DFT results

| compound | system | method | remark | partial charge of the attacked aluminum from Bader analysis [e] | partial charge (Bader) on the leaving O [e] | partial charge (Bader) on the attacking H of the molecule [e] | transferred-H Bader charge [e] |
|---|---|---|---|---|---|---|---|
| amorphous Al2SiO5 | reaction Al-O + H2 → Al-H + H-O of one molecule with one Al-O bond, at one 1.87 Å bond picked as typical, with the attacked Al bonded to 5 O, and the leaving O to 4 Al at angles of 84°, 123° and 138° to the bond, at the transition state | r²SCAN+rVV10 | a learned potential made the glass | 2.46 | -1.54 | -0.72 | 0.60 |